{"compound": "LiO4Rb7", "space_group": "P-43m, cubic", "method": "r²SCAN+rVV10", "remark": "doubtful: it includes the strain energy of another functional's geometry", "energy of mixing from Li2O and Rb2O in the Fm-3m structure [meV/atom]": 156.1}
{"compound": "Li3O4Rb5", "space_group": "P-43m, cubic", "method": "HSE06 hybrid DFT", "remark": "doubtful: the cell and its end members may not have kept one structure", "energy of mixing from Li2O and Rb2O in the Fm-3m structure [meV/atom]": 445.5}